Computed values

Compound; Symmetry; System; Method; Remark; Result; experiment
AgAl8; I4/mmm; (100) surface, 12.8 Å film; r²SCAN; -; surface formation energy 1.10 J/m2; -
rhombohedral ZnSe; R3m; -; optB88-vdW; -; calculated direct band gap 1.338 eV; ZnSe (F-43m): band gap 2.7 eV (p-type)
orthorhombic La₂In; Pnma; -; GGA-PBEsol; -; ΔE_f -0.38 eV per atom; -
tetragonal AgCuAl₃ (110); I4mm; film 7.9 angstroms in thickness; HSE; -; calculated energy gap 0.00 eV; -
KRbNaIrBr6; Cm; -; HSE; -; calculated energy gap 3.19 eV; -
trigonal Zr₆MnSi₂; P31m; neutral silicon vacancy, supercell size: 27 atoms, reference: pure elements; HSE; doubtful: it includes the strain energy of another functional's geometry; formation energy 3.44 eV; -
beta-PbO₂; -; carbon on the oxygen site, substituted fraction x = 1/16; r²SCAN; -; substitution energy 6.85 eV; -
Mo3VTeSSe6; Pm; -; LDA; doubtful: it includes the strain energy of another functional's geometry; mixing enthalpy with respect to Pm Mo₃VS₂Se₆ and Pm Mo₃VTe₂Se₆ -5.758 meV atom⁻¹; -
orthorhombic MoW₂O₈; Amm2; nitrogen on the oxygen site (site 2 of 6), N doping level: 6.25%; GGA-PBEsol; -; density of states N(E) averaged over approximately E_F ± 0.4 eV 0.204 states/eV per atom; -
WSTe; Pm; sheet, 2 layers; optB88-vdW; -; CBM effective mass 0.42 m_e; -
HfNb2N; P4/nmm; -; PET-MAD-S 1.6 (machine-learned potential); -; bulk modulus 162 GPa; -
rhombohedral MgPbS₂ (11-20); R-3m; film 3.9 angstroms in thickness; HSE; -; "mean nearest-neighbor separation 2.493 Å; slab thickness d between the centres of the outermost atoms 2.044 Å; shortest interatomic distance 2.436 Å"; -
orthorhombic VCr₂AlB₄; Pmmm; neutral nitrogen at an interstitial site, calculated in a cell of 32 atoms; r²SCAN; -; largest atomic shift in the host crystal 0.121 Å; -
tetragonal Ga₄P₂AsSb; P-4m2; neutral arsenic antisite on the phosphorus site, supercell size: 32 atoms, reference: pure elements; HSE; doubtful: it includes the strain energy of another functional's geometry; formation energy 0.04 eV; -
hexagonal NbB₂; -; phosphorus on the boron site, substituted fraction x = 1/16; vdW-DF3-opt2; -; density of states N(E) averaged over approximately E_F ± 0.4 eV 0.394 states/eV per atom; -
rhombohedral Cd₃HgZn₃S₇; R3m; -; HSE; -; "calculated width of the largest electronic gap close to E_F 1.667 eV; calculated energy gap between occupied and unoccupied states 1.667 eV"; -
tetragonal Zr₄NiAg (101); P4/mcc; film 4.1 angstroms in thickness; BEEF-vdW; -; vacuum work function 3.73 eV; -
monoclinic InGa₅Al₂As₈; C2; -; PET-OMat-S (machine-learned potential); -; "polycrystalline P-wave velocity 4.754 km s⁻¹; polycrystalline transverse sound velocity 2.757 km s⁻¹; θ_D from the mean sound velocity 313.9 K"; -
rhombohedral PdCu (10-10); R-3m; film 9.3 angstroms in thickness; HSE; -; density of states N(E) averaged over approximately E_F ± 0.2 eV 0.330 states/eV per atom; -
monoclinic SnSb₃Te₆; Cm; -; SOGGA; -; density of states N(E) averaged over approximately E_F ± 0.2 eV 0.357 states/eV per atom; -
monoclinic Sr₂Ag₂Ga (100); C2/c; film 5.0 angstroms in thickness; r²SCAN; -; vacuum work function 2.42 eV; -
monoclinic Tl₂ReBr₆; C2/m; two-dimensional (2D) nanosheet, 1L nanosheet; r²SCAN+rVV10; not the ground state; net magnetization 0.33 μB/atom; -
rhombohedral Al₈C₃N₄; R-3m; phosphorus on the carbon site (6-fold site), substituted fraction x = 1/9; optPBE-vdW; -; density of states N(E) averaged over approximately E_F ± 0.4 eV 0.127 states/eV per atom; -
trigonal HfTi₂C₂N; P3m1; -; PET-OMat-S (machine-learned potential); -; "C44 174.3 GPa; Poisson's ratio (Voigt–Reuss–Hill average) 0.221; polycrystalline P-wave velocity 7.686 km s⁻¹; polycrystalline transverse sound velocity 4.600 km s⁻¹; θ_D from the mean sound velocity 685.5 K"; -